First-principles data

When W2VSi3C6 (P3m1, No. 156) is calculated with HSE06 hybrid DFT, the near-Fermi-level density of states (DOS, window half-width ≈ 0.4 eV) is 0.267 states/eV per atom.
We ran vdW-DF3-opt2 on Zn6PtNi (P4/mmm, No. 123) (1/1 superlattice) and found that its near-Fermi-level density of states (DOS, window half-width ≈ 0.4 eV) is 0.271 states/eV per atom.